Simulation summary

Within B2GP-PLYP-D3(BJ)//ωB97X-D3(BJ), gaseous GeH2Br2 (name: dibromogermane) (remark: not checked against measurements) is found to have an AIE of 10.06 eV, an EA_ad of 1.19 eV and a vertical detachment energy (VDE) of the anion of 2.90 eV.